Calculated properties

Within r²SCAN+rVV10, Ba2Sn3S8 in C2/m is found to have an electrons per atom (filled shells, Ba 5p) of 6.0, a band centre from the valence band top (filled shells, Ba 5p) of -11.93 eV, an electrons per atom (filled shells, Sn 5s) of 1.2, a band centre from the valence band top (filled shells, Sn 5s) of -7.71 eV, an electrons per atom (filled shells, Sn 5p) of 2.0 and an electrons per atom (filled shells, S 3p) of 4.8.

Within r²SCAN+U, Ca4FeAl5Si6O24(OH)2 in Pm is found to have an energy of formation of -3.1 eV per atom.

Within r²SCAN, orthorhombic ZnV₂S₄ in Ima2, orthorhombic is found to have a volume of 18 Å³ per atom.

monoclinic Y₆GeSe₃S₂ in C2/m, monoclinic was studied in r²SCAN, where its volume equals 23 Å³ per atom.

Within HSE, monoclinic Cu₂AuF₈ in C2/m, monoclinic is found to have a theoretical least direct gap of 0.69 eV and a theoretical band gap with spin-orbit coupling of 0.57 eV.

tetragonal Ti₂Au₆Al in P4₂/mnm, tetragonal was studied in r²SCAN, where its wavelength (dip in reflectance) equals 520 nm and its reflectance (dip in reflectance) equals 43 %.

trigonal C₆H₆IN in P3₂, trigonal was studied in r²SCAN+rVV10, where its energy above hull equals 246 meV/atom, its cohesive energy equals 4.77 eV/atom, its density equals 2.28 g/cm³ and its formation energy with spin-orbit coupling equals -0.013 eV/atom.

tetragonal Sn₃PSe₂ in I4/mmm, tetragonal was studied in r²SCAN+rVV10, where its interband ε2 (3 eV) equals 19 and its interband ε2 (5 eV) equals 4.6.

orthorhombic NiMnVS₄ in Imma, orthorhombic was studied in r²SCAN, where its net moment equals 0.6 μB per atom.

tetragonal Sr₃ScIn₄ in P4/mmm, tetragonal was studied in r²SCAN, where its mean Bader basin volume (Sr) equals 21.5 Å³, its mean Bader basin volume (Sc) equals 14.4 Å³ and its mean Bader basin volume (In) equals 40.6 Å³.

orthorhombic Mn₂AmCmO₆ in Pmn2₁, orthorhombic was studied in r²SCAN+U, where its electrons per atom (filled shells, Mn 3d) equals 4.9, its band centre from the Fermi level (filled shells, Mn 3d) equals -4.51 eV, its electrons per atom (filled shells, Am 6d) equals 1.2, its band centre from the Fermi level (filled shells, Am 6d) equals -4.72 eV, its electrons per atom (filled shells, Am 5f) equals 6.2 and its band centre from the Fermi level (filled shells, Am 5f) equals -0.76 eV.

Within r²SCAN+rVV10 shifted to the HSE06 gap, RbPb2NpBr8 in P2/m is found to have an onset of direct absorption at 1 per μm of 3.18 eV, a theoretical onset above band gap of 0.17 eV, an onset of direct absorption at 10 per μm of 5.16 eV, a direct absorption at 589 nm of 0.00 per μm and an efficiency of an ideal solar cell 0.5 μm thick by direct absorption of 3.0 %.